At the HSE06 level, a S–S defect pair (S_{O}–S_{O}) in α-quartz SiO2 (ground-state structure at each charge state q) (remark: depends on the cell's size; not checked against measurements) shows a relaxation volume (charge state +2, electron reservoir at the VBM) of 12.1 Å3, a defect relaxation volume in charge state +2 at E_F = E_CBM of 45.8 Å3, a dΔE_f/dε for (001) in-plane biaxial strain (positive in tension), q = +2, ε_F = 0 at the VBM of -91 meV/%, a minimum ∂E_form/∂ε over orientations, uniaxial tension along [100] with lateral relaxation, charge state +2, Fermi level at E_v of -45 meV/% and a formation energy change per unit tensile strain under [100] uniaxial stress, highest value over orientations, q = +2, E_F at the valence band maximum of -41 meV/%.
According to HSE06, an Y–vacancy defect pair (Y_{Hf}–Va_{O}) in m-HfO2 (ground-state structure at each charge state q) (remark: not checked against measurements) has a relaxation volume ΔV_rel of the 0 charge state of 4.1 Å3.